SiO2(101) (α-cristobalite, 4.9 single silanols/nm²), band of the bend of OH bonded to Si (mixed with the Si-O stretch of OH bonded to Si; 2 modes per cell) at the reacting site before the step O-SiMe3* + MgCp2 → O-Mg(C5H5)* + Si(C5H5)Me3 (earlier: SiMe3(NMe2) binds at O-H and loses NMe2 as HNMe2), 1.6 nm² surface cell by r²SCAN+rVV10 (remark: such values missed their lab check in r2SCAN+rVV10) → minimum harmonic wavenumber among the band's modes 889 cm^-1, highest harmonic normal-mode frequency within the band 902 cm^-1, harmonic vibrational frequency for an electric field normal to the surface 902 cm^-1, ω_harm (E ∥ surface) 897 cm^-1